r2SCAN gives a (0001) slab of rhombohedral YOF [R-3m, rhombohedral] an ionisation energy of 6.73 eV.
r2SCAN+U gives the (01-1) surface of LiCrMo2O8 [P-1] an ionisation energy of 7.73 eV.
r2SCAN gives the (0001) surface of BiTiRuO6 [P312] an ionisation energy of 4.99 eV.
r2SCAN predicts that the (110) surface of Mg6Ge2Si [Immm] has an ionisation energy of 3.37 eV.
r2SCAN+rVV10 gives a (0001) slab of TlYS2 [R-3m, rhombohedral] an ionisation energy of 4.50 eV.
r2SCAN gives a (11-20) slab of ordered Cd0.5Zn0.5Te0.5Se0.5 [R3m, rhombohedral] an ionisation energy of 5.67 eV.
r2SCAN+U gives a (001) slab of Cu2CdO4 [I41/amd, tetragonal] an ionisation energy of 5.56 eV.
r2SCAN+rVV10 gives the (110) surface of Tl3VSe4 [I-43m] an ionisation energy of 5.37 eV.
r2SCAN predicts that a (110) slab of zinc-blende MgS has an ionisation energy of 6.60 eV.
r2SCAN gives the (21-1) surface of Lu2UO6 [P2/c] an ionisation energy of 6.43 eV.
r2SCAN+rVV10 gives a (0001) slab of Sb2S3 [R-3m, rhombohedral] an ionisation energy of 5.86 eV.
r2SCAN predicts that a (10-14) slab of rhombohedral LaGaO3 [R-3c, rhombohedral] has an ionisation energy of 6.43 eV.
r2SCAN gives the (110) surface of Sr2La2O5 [Cmce] an ionisation energy of 4.42 eV.
r2SCAN+rVV10 predicts that a (110) slab of InSe [I4/mmm, tetragonal] has an ionisation energy of 4.87 eV.
r2SCAN predicts that a (100) slab of sulvanite Cu3NbSe4 [P-43m, cubic] has an ionisation energy of 4.72 eV.
r2SCAN predicts that a (101) slab of tetragonal scheelite BiVO4 [I41/a, tetragonal] has an ionisation energy of 6.29 eV.
r2SCAN+rVV10 predicts that a (11-2) slab of Ba2BiNbO6 [C2/m, monoclinic] has an ionisation energy of 5.74 eV.
r2SCAN+rVV10 gives a (11-20) slab of ordered Mg0.8Zn0.2S [R3m, rhombohedral] an ionisation energy of 6.36 eV.
r2SCAN+rVV10 gives a (010) slab of orthorhombic La2Ti2O7 [Cmc21, orthorhombic] an ionisation energy of 6.85 eV.
r2SCAN gives a (100) slab of Zn3Ti2O7 [Cmc21, orthorhombic] an ionisation energy of 6.47 eV.